## InSb₃Se₂STe₃, isolated sheet
CHGNet 0.3.0 (machine-learned potential) results
alloy formation energy referenced to the corresponding InSb₃Se₃Te₃ and InSb₃S₃Te₃ sheets: -1.894 meV per atom